DFT results

With r2SCAN, we obtain for LiMo₃AsS₅ in Cmc2₁, No. 36 a formation energy of -0.92 eV per atom.
Calculations on CsLuZnSe₃ in Cmcm, No. 63 with HSE06 yield a calculated least direct gap of 3.17 eV.
Calculations on AgZnAsS₄ in I4̄, No. 82 with r2SCAN yield a volume of 23.1 Å³ per atom.
With PBE, we obtain for potassium metaborate in R3, No. 146 a net magnetic moment of 0.00 μB per atom.